Calculated properties

cubic Hf3Si in #221, (111) face, 7.3 Å thick film by r²SCAN+SOC -> E_vac − E_F 4.1 eV
tetragonal Ga2Zn2Y in #139, (100) face, 12.1 Å thick film by r²SCAN+D3(BJ)-ATM -> E_vac − E_F 4.2 eV
orthorhombic W4VSi10 in #69, (010) face, 7.8 Å thick film by N12 -> E_vac − E_F 4.2 eV
trigonal WTa2 in #164, (11-20) face, 9.1 Å thick film by optB88-vdW -> E_vac − E_F 4.9 eV